First-principles data

the orthorhombic CeN4Zr2(001) surface (Pnma) was studied in r2SCAN meta-GGA, where its ionization energy equals 4.35 eV.

the orthorhombic CrO3Sc(121) surface (Pnma) was studied in r2SCAN meta-GGA, where its ionization energy equals 5.28 eV.

Within r2SCAN meta-GGA, the (100) surface of Cu2SiTe2Se (Cmc21) is found to have an ionization energy of 4.68 eV.

the triclinic Cu13O7(001) surface (P-1) was studied in r2SCAN+U+rVV10, where its ionization energy equals 6.14 eV.